bare monoclinic ZrO2(-111), surface O atom (bonded to 2 Zr, and to Zr of the adsorbate; 0.1 Å above the adsorbate-free surface's top heavy atom) beside reacted Zr(NMe2)4 (split into C6H18N3Zr (on O and Zr) and C2H6N (on Zr)), coverage 0.75 per nm² | r2SCAN+rVV10 (remark: other products may be lower) | shortest bond length O-Zr 2.08 Å | longest bond length O-Zr 2.25 Å | bond length O-Zr (to the adsorbate) 2.01 Å